Simulation summary

Q: What does WC give for CdPbS₂ (space group P3m1) (at 1 GPa)?
A: The m_h* (harmonic average over directions) is 0.750 m0.

Task: estimate the mBJ result for HAlO₂ (space group Cmc2₁) (-0.8% biaxial strain in the (010) plane) (remark: doubtful).
Answer: m_h* (harmonic average over directions) 1.394 m0

Q: What does DFT (PBE) give for GaInO₃ (space group R32) (remark: doubtful)?
A: The m_h* (harmonic average over directions) is 2.203 m0.

Task: estimate the DFT-LDA result for cubic STO (+0.75% biaxial strain in the (001) plane) (remark: doubtful).
Answer: m_h* (harmonic average over directions) 1.093 m0

Q: What does DFT (PBEsol) give for MgZnO2 (space group P3m1) (+1.5% uniaxial strain along [0001])?
A: The m_h* (harmonic average over directions) is 0.986 m0, the energy relative to the unstrained structure is 0.905 meV per atom and the tension-positive uniaxial stress is 1.818 GPa.

Q: What does r2SCAN meta-GGA give for LaZnPO (space group P4/nmm) (+1% biaxial strain in the (100) plane, other dimensions held)?
A: The m_h* (harmonic average over directions) is 0.442 m0, the energy relative to the unstrained structure is 2.039 meV per atom and the half-trace of the in-plane stress tensor (compression negative) is 1.843 GPa.

Task: estimate the DFT-LDA result for zinc thioaluminate (space group Fd3̄m).
Answer: m_h* (harmonic average over directions) 0.598 m0

Task: estimate the DFT (PBEsol) result for Cd3Be3SSe5 (space group P3m1).
Answer: m_h* (harmonic average over directions) 0.426 m0, G_H 23.41 GPa, Hill Young's modulus E_H 62.32 GPa, elastic modulus C11 86.40 GPa and elastic modulus C12 41.33 GPa

Task: estimate the DFT (PBE) result for orthorhombic potassium thioantimonate (+2% biaxial strain in the (001) plane, other dimensions held).
Answer: m_h* (harmonic average over directions) 1.996 m0, energy relative to the unstrained structure 2.256 meV per atom and half-trace of the in-plane stress tensor (compression negative) 0.620 GPa

Task: estimate the DFT-LDA result for alpha-PbO2-type stannic oxide (space group Pbcn) (remark: doubtful).
Answer: m_h* (harmonic average over directions) 2.188 m0

Q: What does DFT (PBEsol) give for barium hydride fluoride (space group F4̄3m) (remark: doubtful)?
A: The m_h* (harmonic average over directions) is 4.978 m0.

Q: What does DFT (PBEsol) give for Mg₃CdS₂Se₂ (space group P3m1)?
A: The m_h* (harmonic average over directions) is 0.442 m0.

Q: What does r2SCAN meta-GGA give for RbH8InN4 (space group P4/n) (remark: doubtful)?
A: The m_h* (harmonic average over directions) is 3.382 m0.

Task: estimate the GFN1-xTB (tight binding) result for titania-II (-2% biaxial strain in the (100) plane).
Answer: m_h* (harmonic average over directions) 1.014 m0, energy relative to the unstrained structure 7.680 meV per atom and half-trace of the in-plane stress tensor (compression negative) -6.836 GPa
Experiment gives unstrained TiO2 (anatase, I41/amd) a hole mass of 0.8 m_e (298 K).

Task: estimate the DFT (PBEsol) result for cubic BZO (+2.4% uniaxial strain along [111]).
Answer: m_h* (harmonic average over directions) 1.191 m0, energy relative to the unstrained structure 5.506 meV per atom and tension-positive uniaxial stress 5.139 GPa

Q: What does r2SCAN meta-GGA give for NbNa₃Se₄ (space group I4̄3m)?
A: The m_h* (harmonic average over directions) is 0.678 m0, the elastic modulus C11 is 40.34 GPa, the elastic modulus C12 is 13.33 GPa and the elastic modulus C44 is -0.90 GPa.

Task: estimate the DFT (PBEsol) result for a 2D sheet of In₄TeSeS₂ (+1% uniaxial strain in its plane, at right angles to a shortest lattice vector).
Answer: m_h* (harmonic average over directions) 0.293 m0

Task: estimate the PBEsol+D3 result for AlGaInAs₃ (space group Cm) (-0.5% uniaxial strain along [001]).
Answer: m_h* (harmonic average over directions) 0.114 m0

Task: estimate the DFT (PBEsol) result for Sn2AsF (space group Pmn21) (remark: doubtful: the gap is so narrow that the bands may be inverted).
Answer: m_h* (harmonic average over directions) 0.427 m0

Task: estimate the PBE+D3 result for CaFCl (space group P6₃/mmc) (+1.5% uniaxial strain along [1-100]).
Answer: m_h* (harmonic average over directions) 1.411 m0

Task: estimate the DFT (PBE) result for B₄SbP₃ (space group P4̄3m) (+1% biaxial strain in the (110) plane).
Answer: m_h* (harmonic average over directions) 0.293 m0, energy relative to the unstrained structure 2.839 meV per atom and half-trace of the in-plane stress tensor (compression negative) 3.476 GPa

Task: estimate the DFT (PBE) result for Ti₂ZrSr₃O₉ (space group P3̄m1).
Answer: m_h* (harmonic average over directions) 1.205 m0

Task: estimate the DFT (PBEsol) result for Al₃P₂As (space group P3m1).
Answer: m_h* (harmonic average over directions) 0.307 m0, G_H 43.60 GPa, Hill Young's modulus E_H 111.0 GPa, elastic modulus C11 148.5 GPa and elastic modulus C12 52.96 GPa

Task: estimate the DFT (PBEsol) result for GaScP₂O₈ (space group P4̄) (remark: doubtful).
Answer: m_h* (harmonic average over directions) 5.691 m0

Q: What does r2SCAN meta-GGA give for aluminium niobate (space group P2₁/c)?
A: The m_h* (harmonic average over directions) is 1.583 m0.

Task: estimate the DFT (PBE) result for B-Nb2O5 (space group C2/c) (-1% uniaxial strain along [010]).
Answer: m_h* (harmonic average over directions) 3.464 m0, energy relative to the unstrained structure 0.643 meV per atom and tension-positive uniaxial stress -1.443 GPa

Q: What does DFT (PBEsol) give for a 2D sheet of Ge₄P₂BrCl (remark: doubtful)?
A: The m_h* (harmonic average over directions) is 0.693 m0.

Task: estimate the r2SCAN meta-GGA result for a 2D sheet of ordered GaSe₀.₂₅S₀.₇₅ (-0.8% uniaxial strain in its plane, at right angles to a shortest lattice vector) (remark: doubtful).
Answer: m_h* (harmonic average over directions) 3.896 m0

Q: What does PW91 give for beta-germanium(IV) nitride (+1.2% biaxial strain in the (0001) plane) (remark: doubtful)?
A: The m_h* (harmonic average over directions) is 3.419 m0.

Q: What does r2SCAN meta-GGA give for AlGa₂InO₆ (space group Cm) (+3% uniaxial strain along [010]) (remark: doubtful)?
A: The m_h* (harmonic average over directions) is 2.958 m0.

Task: estimate the DFT (PBEsol) result for polar orthorhombic hafnia (space group Pca2₁) (+2.4% biaxial strain in the (001) plane).
Answer: m_h* (harmonic average over directions) 1.892 m0 and half-trace of the in-plane stress tensor (compression negative) 10.22 GPa

Q: What does vdW-DF2 give for ordered Al₀.₅In₀.₅N (space group Cm)?
A: The m_h* (harmonic average over directions) is 0.459 m0.